Relaxed structures from a DFT study of HfCp2Me2 adsorbed on bare Cu2O(111)

They can include metastable forms and reference structures, such as a clean host or a free molecule. Learned potentials proposed many of the starting structures, and made any amorphous part.

A slab (C12Cu64H16HfO32), relaxed in r2SCAN+rVV10 with the first 48 atoms held:
125
Lattice="11.9648 0 0 -5.9824 10.3618 0 0 0 30" pbc="T T F"
O 3.5 1.739 5
O 9.482 1.739 5
O 0.509 6.92 5
O 6.491 6.92 5
Cu -1.04 2.603 5.627
Cu 4.942 2.603 5.627
Cu -4.031 7.784 5.627
Cu 1.951 7.784 5.627
Cu 3.378 0.077 5.687
Cu 9.361 0.077 5.687
Cu 2.124 2.662 5.716
Cu 8.107 2.662 5.716
Cu 0.387 5.258 5.687
Cu 6.369 5.258 5.687
Cu -0.867 7.843 5.716
Cu 5.116 7.843 5.716
O 0.505 3.472 6.111
O 6.487 3.472 6.111
O -2.486 8.653 6.111
O 3.496 8.653 6.111
Cu -2.011 4.684 6.224
Cu 3.971 4.684 6.224
Cu -5.002 9.865 6.224
Cu 0.98 9.865 6.224
O -0.15 0.395 7.472
O 5.833 0.395 7.472
O -3.141 5.576 7.472
O 2.841 5.576 7.472
Cu 0.05 3.676 7.914
Cu 6.032 3.676 7.914
Cu -2.941 8.857 7.914
Cu 3.041 8.857 7.914
Cu 1.334 1.229 8.211
Cu 4.325 1.218 8.158
Cu 7.316 1.229 8.211
Cu 10.307 1.218 8.158
Cu -1.658 6.41 8.211
Cu 1.334 6.399 8.158
Cu 4.325 6.41 8.211
Cu 7.316 6.399 8.158
Cu 2.772 3.872 8.253
Cu 8.754 3.872 8.253
Cu -0.219 9.053 8.253
Cu 5.763 9.053 8.253
O 2.842 2.11 8.836
O 8.824 2.11 8.836
O -0.149 7.291 8.836
O 5.833 7.291 8.836
O 5.736 3.918 9.736
O -3.257 9.1 9.73
O -0.242 3.673 9.75
O 2.767 8.88 9.753
Cu -1.697 4.683 10.304
Cu 7.252 4.805 10.338
Cu 1.297 9.865 10.297
Cu -1.723 9.954 10.338
Cu 5.78 2.189 10.406
Cu -3.208 7.378 10.403
Cu -0.273 1.939 10.456
Cu 1.244 4.545 10.473
Cu 4.23 4.694 10.505
Cu 2.753 7.175 10.494
Cu 4.241 9.701 10.532
Cu -4.771 9.854 10.503
Cu 8.71 1.807 10.647
Cu 2.893 2.073 10.656
Cu -0.231 7.059 10.654
Cu 5.813 7.254 10.671
O 5.801 0.43 10.955
O -3.164 5.63 10.96
O 2.692 5.465 11.218
O 11.657 0.252 11.27
Cu 8.806 4.47 12.449
Cu -0.052 9.636 12.45
O 8.562 1.462 12.468
O 2.929 2.024 12.487
Cu 1.176 2.741 12.53
O -0.365 6.744 12.473
O 5.873 7.217 12.512
Cu 3.023 0.168 12.656
Cu 4.52 2.959 12.69
Cu -0.529 4.938 12.769
Cu 6 5.403 12.834
Cu -4.545 8.169 12.828
Cu 10.069 2.439 12.872
Cu 7.259 2.674 12.917
Cu -1.715 7.904 12.897
Cu 4.182 7.852 12.88
Cu 2.478 10.04 12.936
Cu 2.505 5.053 13.033
Cu 1.167 7.613 13.013
Cu 0.31 0.263 13.054
O -0.378 3.251 13.396
O 5.944 3.733 13.518
O -3.047 8.925 13.514
O 2.644 8.395 13.663
H 2.891 3.701 14.292
H 1.573 0.651 14.416
H -0.147 1.374 14.681
H 1.3 4.65 14.65
H 3.873 0.604 14.995
C 2.276 4.292 15.005
C 0.728 0.862 15.106
H 2.866 5.052 15.522
H 4.763 3.065 15.583
H -1.008 4.023 15.656
H -5.521 10.319 15.656
C 3.757 1.117 15.942
C 4.216 2.413 16.252
Hf 1.688 2.527 16.386
C -0.543 3.703 16.578
H 10.629 1.643 16.826
C 3.112 0.587 17.086
H 0.718 5.449 17.143
C -0.697 2.437 17.18
H -3.328 9.973 17.15
C 0.383 4.444 17.35
C 3.836 2.699 17.587
C 3.176 1.556 18.109
H 4.045 3.613 18.124
C 0.152 2.379 18.309
C 0.815 3.631 18.419
H 0.255 1.542 18.982
H 2.787 1.449 19.109
H 1.522 3.91 19.185

A slab (C12Cu64H16HfO32), relaxed in r2SCAN+rVV10 with the first 48 atoms held:
125
Lattice="11.9648 0 0 -5.9824 10.3618 0 0 0 30" pbc="T T F"
O 3.5 1.739 5
O 9.482 1.739 5
O 0.509 6.92 5
O 6.491 6.92 5
Cu -1.04 2.603 5.627
Cu 4.942 2.603 5.627
Cu -4.031 7.784 5.627
Cu 1.951 7.784 5.627
Cu 3.378 0.077 5.687
Cu 9.361 0.077 5.687
Cu 2.124 2.662 5.716
Cu 8.107 2.662 5.716
Cu 0.387 5.258 5.687
Cu 6.369 5.258 5.687
Cu -0.867 7.843 5.716
Cu 5.116 7.843 5.716
O 0.505 3.472 6.111
O 6.487 3.472 6.111
O -2.486 8.653 6.111
O 3.496 8.653 6.111
Cu -2.011 4.684 6.224
Cu 3.971 4.684 6.224
Cu -5.002 9.865 6.224
Cu 0.98 9.865 6.224
O -0.15 0.395 7.472
O 5.833 0.395 7.472
O -3.141 5.576 7.472
O 2.841 5.576 7.472
Cu 0.05 3.676 7.914
Cu 6.032 3.676 7.914
Cu -2.941 8.857 7.914
Cu 3.041 8.857 7.914
Cu 1.334 1.229 8.211
Cu 4.325 1.218 8.158
Cu 7.316 1.229 8.211
Cu 10.307 1.218 8.158
Cu -1.658 6.41 8.211
Cu 1.334 6.399 8.158
Cu 4.325 6.41 8.211
Cu 7.316 6.399 8.158
Cu 2.772 3.872 8.253
Cu 8.754 3.872 8.253
Cu -0.219 9.053 8.253
Cu 5.763 9.053 8.253
O 2.842 2.11 8.836
O 8.824 2.11 8.836
O -0.149 7.291 8.836
O 5.833 7.291 8.836
O 5.728 3.689 9.749
O -0.23 3.923 9.736
O 2.741 8.868 9.75
O -3.218 9.101 9.738
Cu 7.208 4.677 10.295
Cu 4.222 9.845 10.296
Cu 5.79 1.953 10.442
Cu -0.249 2.191 10.399
Cu -1.733 4.816 10.35
Cu -3.232 7.38 10.411
Cu -4.734 9.964 10.362
Cu 4.26 4.569 10.486
Cu 1.285 4.689 10.507
Cu 2.776 7.17 10.506
Cu 1.283 9.712 10.519
Cu -1.687 9.847 10.486
Cu 8.833 1.812 10.65
Cu 2.673 2.052 10.65
Cu 5.824 7.074 10.659
Cu -0.238 7.256 10.669
O 11.666 0.436 10.96
O 8.673 5.63 10.958
O 5.819 0.256 11.233
O 2.811 5.466 11.247
O 8.914 1.468 12.473
O 2.567 2.02 12.481
Cu 4.321 2.735 12.527
Cu 8.676 4.482 12.455
O 5.905 6.764 12.481
O -0.371 7.238 12.507
Cu 5.597 9.66 12.471
Cu 2.461 0.178 12.733
Cu 0.987 2.978 12.664
Cu 7.401 2.446 12.844
Cu 6.044 4.954 12.766
Cu -0.5 5.422 12.826
Cu 10.217 2.685 12.912
Cu 1.323 7.872 12.872
Cu 7.246 7.923 12.942
Cu -1.909 8.193 12.851
Cu 3.041 10.043 12.925
Cu 5.252 0.265 13.027
Cu 4.362 7.624 13.001
Cu 3.037 5.035 13.055
O 5.883 3.258 13.369
O -0.433 3.75 13.499
O 2.875 8.394 13.642
O -3.392 8.938 13.585
H 4.077 0.826 14.327
H 2.478 3.756 14.411
H 4.203 4.516 14.55
H 5.853 1.29 14.747
H 1.074 1.94 15.004
C 3.242 4.261 15.034
C 4.901 0.86 15.08
H 6.853 3.483 15.62
H 2.818 5.095 15.595
H -0.976 10.253 15.571
H -3.55 10.111 15.718
C 1.538 1.764 15.966
C 2.253 0.611 16.347
Hf 3.933 2.503 16.382
C 6.287 3.421 16.537
H 5.262 5.39 16.603
C 5.429 4.419 17.043
C 1.523 2.662 17.062
H 1.051 3.633 17.071
H 6.752 1.375 17.28
C 6.216 2.303 17.403
C 2.706 0.802 17.676
C 2.23 2.062 18.124
C 4.803 3.916 18.207
H 3.283 0.097 18.256
C 5.304 2.606 18.437
H 4.093 4.444 18.825
H 2.387 2.488 19.103
H 5.035 1.958 19.256
